{"formula": "PdPt9Al6", "sg": "Cm", "case": "middle pair", "xc": "MACE-MPA-0 (machine-learned potential)", "pair interaction energy E_int (negative values indicate attraction) [eV]": -0.011}
{"formula": "Y3Ta6ON11", "sg": "Cm", "case": "far pair", "xc": "r2SCAN", "remark": "doubtful: the reference from which the result counts may be unsound", "pair interaction energy E_int (negative values indicate attraction) [eV]": 1.131}
{"formula": "Zn11MgY", "sg": "C2/m", "case": "middle pair", "xc": "MACE-MPA-0 (machine-learned potential)", "pair interaction energy E_int (negative values indicate attraction) [eV]": -0.010}
{"formula": "Sn9Cu10Cd2Au3La6", "sg": "C2", "case": "small pair separation", "xc": "r2SCAN", "remark": "doubtful", "pair interaction energy E_int (negative values indicate attraction) [eV]": -0.172}
{"formula": "Nb3W9S16Cl2Te6", "sg": "P3", "case": "close pair", "xc": "SG4", "remark": "doubtful: it includes the strain energy of another functional's geometry", "pair interaction energy E_int (negative values indicate attraction) [eV]": 0.761}
{"formula": "Ca5H5BrCl9", "sg": "P1", "case": "far pair", "xc": "PBEsol", "pair interaction energy E_int (negative values indicate attraction) [eV]": -0.002}
{"formula": "Zn8BS9", "sg": "Cm", "case": "small pair separation", "xc": "r2SCAN", "remark": "doubtful", "pair interaction energy E_int (negative values indicate attraction) [eV]": -0.967}
{"formula": "Pd9Te16N2", "sg": "P1", "case": "middle pair", "xc": "MACE-MPA-0 (machine-learned potential)", "pair interaction energy E_int (negative values indicate attraction) [eV]": -0.441}
{"formula": "Ti3Ba3PO8", "sg": "P1", "case": "middle pair", "xc": "PBEsol", "remark": "doubtful", "pair interaction energy E_int (negative values indicate attraction) [eV]": -2.875}
{"formula": "Al12GeP7As2Sb2", "sg": "P1", "case": "middle pair", "xc": "r²SCAN+SOC", "remark": "doubtful: it includes the strain energy of another functional's geometry", "pair interaction energy E_int (negative values indicate attraction) [eV]": 0.089}
{"formula": "CdHf5Si4", "sg": "Imma", "case": "dopants far apart", "xc": "SCAN+rVV10", "remark": "doubtful: it includes the strain energy of another functional's geometry", "pair interaction energy E_int (negative values indicate attraction) [eV]": 0.466}
{"formula": "PtNi8Si3", "sg": "P1", "case": "dopants far apart", "xc": "PBEsol", "remark": "doubtful: the cells may differ in a second way, such as a distortion that only some of them made, so their differences needn't come from the stated change", "pair interaction energy E_int (negative values indicate attraction) [eV]": -0.210}
{"formula": "Hf9Se2S16", "sg": "C2/m", "case": "close pair", "xc": "SCAN+rVV10", "remark": "doubtful: it includes the strain energy of another functional's geometry", "pair interaction energy E_int (negative values indicate attraction) [eV]": 0.013}
{"formula": "In2Ag4B2PSe7", "sg": "P1", "case": "dopants far apart", "xc": "r²SCAN-L", "remark": "doubtful: it includes the strain energy of another functional's geometry", "pair interaction energy E_int (negative values indicate attraction) [eV]": -0.036}
{"formula": "Ga10Zn2In3P15", "sg": "P1", "case": "dopants far apart", "xc": "PBEsol", "remark": "doubtful", "pair interaction energy E_int (negative values indicate attraction) [eV]": 0.037}
{"formula": "Ge3Bi10Se2Te21", "sg": "P3", "case": "dopants far apart", "xc": "SevenNet-0 (machine-learned potential)", "remark": "doubtful: it includes the strain energy of another functional's geometry", "pair interaction energy E_int (negative values indicate attraction) [eV]": 0.103}